First-principles data

DFT (PBE) gives In2BAlN4 (No. 6) a hole mass (harmonic mean over directions) of 0.397 m_e.

DFT (PBE) gives SnSi2O6 (No. 5) (remark: doubtful) a hole mass (harmonic mean over directions) of 3.158 m_e.